compound & space group & case & theory & remark & result \\
\hline
adsorbed layer of (CH$_{3}$)$_{3}$CN on Si-terminated NbSi$_{2}$(10-12) & - & cell cross-section 2.05 nm^2 & RPBE//rev-vdW-DF2 & not checked against measurements; lies above a mixture of thinner and denser layers in rev-vdW-DF2 & integral formation energy per adsorbate at 3.4 nm⁻² coverage, vs. CH$_{4}$(g), NH$_{3}$(g) and H$_{2}$(g) 4.09 eV \\
alpha-quartz SiO2 & P3221 & interstitial Au, net spin 0 μB at charge +1 and 1 μB at charge 0 & HISS & one charge is never the lowest (negative U); such values missed their lab check & vertical optical emission energy, conduction band to defect, charge +1 before capture 0.82 eV; vertical electron photoionization energy of the defect in charge state 0 4.74 eV; vertical PL energy, valence band hole captured by the defect at q = 0 4.23 eV; vertical photoionisation energy for hole release from charge state +1 8.15 eV \\